Computed values

Q: What does RPBE on r2SCAN geometries give for the recoil ejection of Cl from the surface of clean Ru(0001) surface after addition of 1.3 Cl/nm² (outward normal impulse on an outermost chlorine atom bound to the surface via 3 ruthenium neighbors, 0.76 nm² simulation cell at 0 K) (remark: the same calculation in r2SCAN missed its lab check on differences between elements' cohesive energies)?
A: The energy required to fully detach neutral Cl without re-optimisation of any atomic positions is 3.39 eV.

Task: estimate the r²SCAN result for an In atom (with a share of the trapped electrons; neighbours O at 2.12, 2.18, 2.25 and 2.41 Å; nearest metal In at 2.84 Å; 1.97 Å from the defect) at an O vacancy holding one H (charge -1; as H on metal; the missing O was bonded to 4 In; nearest metals In at 1.9 Å, In at 2.0 Å, In at 2.5 Å, In at 2.7 Å and Ga at 3.6 Å) in reduced-density amorphous InGaZnO<sub>4</sub> (ρ = 5.53 g cm⁻³) (remark: such values missed their lab check, which had only other elements; a learned potential made the glass; metals trap two of the electrons, and in HSE06 such forms are almost never as stable as charge +1; includes a lasting rearrangement of the glass).
Answer: ¹¹⁵In nuclear quadrupole coupling constant (C_Q) -262 MHz and asymmetry η<sub>Q</sub> of the quadrupole coupling tensor 0.88

Q: What does ωB97M-V//PBE0-D3(BJ) give for the gas-phase reaction AlH2(iPr-amd) → AlH(iPr-amd) + H (iPr-amd: N,N'-diisopropylacetamidinate) (remark: not checked against measurements)?
A: The Δ<sub>r</sub>H(298 K) is 376.9 kJ mol⁻¹.

Task: estimate the rev-vdW-DF2 result for the reaction PtF6* + SiI3* → PtF5* + SiFI3* on Si-terminated PtSi(011) (axes b < a < c) (remark: this method missed its lab check; a pose with a barely broken bond is lower; no saddle, as the path falls straight to the products; further bonds break past the saddle; the top lies below the separated reactants or products).
Answer: forward barrier on the proposed reaction coordinate, measured from the reactants adsorbed apart from each other -0.26 eV

Task: estimate the r2SCAN+rVV10 result for a bilayer of α-In2Se3 (fourfold side down) with its upper layer shifted 1/6 of the cell's long diagonal from AbBcA AcCbA stacking (sites lettered from the bottom, anions in capitals, AbBcA BaAcB is at 1/3) (remark: not checked against measurements; rough, as the gap is nearly or fully closed; a layer's own planes slip at some shifts, so it may keep its form only by symmetry).
Answer: energy relative to AbBcA BaAcB stacking 51.49 meV per unit cell, interlayer spacing d (between the facing atomic planes) 3.315 Å and ΔV (top vacuum − bottom vacuum) -2460.6 mV

Q: What does r2SCAN + Kubo-Greenwood on PBEsol geometries give for Ta<sub>30</sub>Al<sub>45</sub>C<sub>25</sub> (amorphous) (melt-quench model, fixed atomic positions) (remark: this method missed its lab check on glasses; some light atoms bonded to each other; a learned potential made the glass)?
A: The ρ<sub>0</sub> is 187 μΩ·cm.

Task: estimate the rev-vdW-DF2 result for bromine transfer from adsorbed TaNBr<sub>3</sub> to the N-terminated ε-TaN(10-11) surface to form adsorbed TaNBr<sub>2</sub> (remark: this method missed its lab check; no saddle was found on the path).
Answer: forward barrier on the proposed reaction coordinate, measured from the adsorbed reactant 0.00 eV

Task: estimate the transition-state theory on PBE0-D3(BJ) result for the gas-phase reaction ScEt3 → ScHEt2 + C2H4 (remark: not checked against measurements; the saddle lies below the separated products).
Answer: base-10 logarithm of the high-pressure limiting rate constant (in s⁻¹) at 200 °C 3.0, base-10 logarithm of the high-pressure limiting rate constant (in s⁻¹) at 300 °C 4.7 and base-10 logarithm of the high-pressure limiting rate constant (in s⁻¹) at 400 °C 5.9